First-principles data

HSE06 at r²SCAN's lattice gives C on O's site next to Mg on Zr's site in monoclinic ZrO2 (P21/c) (charge +2, at a 3-fold site of O, C1 symmetry) an average C–O bond length over 2 bonds to the defect C of 1.308 Å.

harmonic transition-state theory on r²SCAN+rVV10//rev-vdW-DF2 predicts that the dissociation of adsorbed AlFI into adsorbed AlF and I on the Al/Co-terminated CoAl(110) surface (remark: the same calculation in rev-vdW-DF2 missed its lab check on barriers; a bond is so stretched that an adsorbate may be little more than its pieces; the slab's lower magnetic state isn't used) has a log₁₀ of the forward rate constant kf (s⁻¹) at 200 °C of 10.3, a log₁₀ of the forward rate constant kf (s⁻¹) at 300 °C of 10.8 and a log₁₀ of the forward rate constant kf (s⁻¹) at 400 °C of 11.1.